Crystal; Symmetry; Case; Method; Remark; Result; experimental value
ordered Ga₀.₂₅Al₀.₇₅As₀.₅P₀.₂₅Sb₀.₂₅; Pm; -; M06-SX; -; computed energy gap 1.04 eV; -
ordered Zr₀.₅Ti₀.₅PtSi; P4̄m2; -; PBEsol; -; "directionally averaged hole effective mass (harmonic mean) 0.609 m0; modulus of rigidity (Hill average) 70.48 GPa; Hill-averaged Young's modulus 186.2 GPa; elastic stiffness c11 279.3 GPa; elastic stiffness c12 101.7 GPa"; -
zinc sulphide; P3m1; [0001], [11̄00] shear strain component = +1.8%; HSE06; -; computed minimum direct energy gap 3.389 eV; unstrained ZnS (β, F-43m): band gap 3.66 eV
MoAu₆Zn; P4/mmm; -; r²SCAN; without LO-TO splitting; highest phonon wavenumber at q = 0 (without LO–TO splitting) 158 cm^-1; -
ordered Sn₀.₅Ge₀.₅Se₂; C2/m; biaxial ε_∥ = -0.75%, (100) plane; HSE06+D3(BJ); -; computed minimum direct energy gap 1.028 eV; -
Zr₂ZnIn; Pmmm; -; PBEsol; -; average volume per atom 19.5 Å3/atom; -
TiPdAl; P6₃/mmc; biaxial ε_∥ = -1%, (0001) plane; OFR2; -; average volume per atom 14.9 Å3/atom; -
ordered TlI₀.₅Cl₀.₅; Amm2; biaxial ε_∥ = -1%, (001) plane; rVV10; doubtful; longest Tl–X distance (X = first-shell neighbor) 3.774 Å; -